First-principles data

At the RPBE ΔSCF on r2SCAN+rVV10 geometries level, a Cl atom (in BCl2; bonded to B, and to Ni of the surface) of reacted BCl3 (split into BCl2 (on Ni and Si) and Cl (on Si)) on bare NiSi(010), in the setting Pnma, whose b is the shortest axis (coverage 0.89 per nm²) (remark: not checked against measurements; the thin slab distorts; the surface is metastable, as it has a lower form; other products may be lower) shows a Cl 2p3/2 CLS vs. B-bonded Cl in gas-phase BCl₃ (WF of the adsorbate-free surface added) of -3.57 eV. According to r2SCAN+rVV10, wurtzite AlN with Gd on 25% of the cation sites (stress-free, one quasi-random Al36Gd12N48 cell, uniform polarization reversal through the layered hexagonal structure) has a spontaneous polarization P_s (half the switched charge along c) of 114.1 μC cm⁻², a mean anion displacement relative to the cations of 1.156 Å and a mean effective charge of an anion over its switching displacement of -2.98 e. At the r2SCAN level, an In atom (bonded to 5 O; 3.66 Å from the defect) at an O vacancy holding two H (charge 0; as two H on metals; the missing O was bonded to 2 In and 2 Zn; nearest metals In at 2.0 Å, Zn at 2.2 Å, In at 2.3 Å, Zn at 2.5 Å and Zn at 3.5 Å) in low-density a-InGaZnO₄ (ρ = 5.53 g/cm³) (remark: such values missed their lab check, which had only other elements; a learned potential made the glass) shows a C_Q(¹¹⁵In) of 230 MHz and an asymmetry η_Q of the quadrupole coupling tensor of 0.83. According to HSE06-D3//r2SCAN+rVV10, aniline adsorbed on α-cristobalite SiO2(101) with 2.4 OSiMe3 and 2.4 OH per nm² (molecular adsorption, coverage 0.61 nm⁻²) (remark: not checked against measurements; distant slab atoms move, so it may depend on the cell's size; one of several forms of this termination) has an energy of adsorption, negative when adsorption is favorable of -0.87 eV. According to HSE06 ΔSCF on r2SCAN geometries, a nearest-neighbor O_N–V_Si pair in sinoite (disilicon dinitride oxide) (charge -1, atom: Si with 2 O at 1.62 Å and 2 N at 1.71 to 1.73 Å, 1.6 Å from the defect) (remark: such values missed their lab check; the frozen core may make Si's shifts 10 to 20% too large) has a Si 2p core-level shift relative to the perfect crystal of -0.21 eV. At the rev-vdW-DF2//r2SCAN+rVV10 level, the reaction OH(surface) + 1/2 F2(g) → F(surface) + 1/2 O2(g) + 1/2 H2(g) on OH-covered bixbyite-type In₂O₃(111) with 3.4 nm⁻² bridge-bonded OH, after one-for-one F-for-OH exchange of 1.1 OH nm⁻² (1.78 nm^2 surface supercell) (remark: not checked against measurements) shows a mean energy of reaction for building up this coverage from zero of -0.66 eV. According to PBE0-D3(BJ)//ωB97X-D3(BJ), the gas-phase reaction Si(CH3)3(NHSi(CH3)3) + Si(O)(OSiH3)2 → Si(CH3)3(NHSi(OSiH3)2(OSi(CH3)3)) (second reactant: a molecular model of a silanone, which is an Si=O; surface modeled: silica) (remark: not checked against measurements) has a ΔH_rxn at 298 K of -341.6 kJ/mol. According to r2SCAN+rVV10, Sc- and Ta-codoped o-Hf₀.₅Zr₀.₅O₂ (Pca2₁), Sc at 12.5% and Ta at 12.5% of the cation sublattice (zero stress, single Hf₁₂Zr₁₂Sc₄Ta₄O₆₄ SQS, homogeneous polarization switching via Pbcm, O ions crossing the cation planes) (remark: this method missed its lab check; real films switch at far lower fields) has an E_c,int from the path's maximum slope, forward direction of 17.0 MV/cm and a homogeneous-switching coercive field from the path's steepest slope, backward of 16.2 MV/cm.